Computed values

We ran DFT-PBE on LaYO3 in P-3m1 (2 + 2 superlattice) and found that its calculated E_g is 3.60 eV.
When a sheet of SnS2 (two layers, turned 180°, S over Sn) is calculated with PBE+D3(BJ), the bilayer E_bind per unit area is 0.301 J/m^2.